amorphous HfO2 with 6.7 OH per nm², reaction Hf(NO3)4 → Hf(NO3)3* + NO3* at a full inhibitor layer of acetic acid (bound by AcOH + OH* → C2H3O2* + H2O; 6.7 per nm²), less one molecule per cell,, 1.19 nm² cell / r²SCAN+rVV10 (remark: an unconfirmed saddle; one patch of a glass that a learned potential made) / reacting Hf-O distance at the transition state (shortest of 5): 2.31 Å / reacting Hf-O distance at the transition state (longest of 5): 3.11 Å
clean (0001) surface of ruthenium, reaction [C4H7O]* + HfCp2Me2 → Me* + [C4H7O]Hf(C5H5)2Me* (HfCp2Me2 = bis(cyclopentadienyl)dimethylhafnium) at a full inhibitor layer of butanal (bound by butanal → C4H7O* + ½ H2; 3.8 per nm²), surface cell area 1.57 nm² / r²SCAN+rVV10 / reacting Hf-O distance at the transition state: 2.48 Å / reacting Hf-C distance at the transition state: 2.77 Å / reacting C-Ru distance at the transition state: 3.39 Å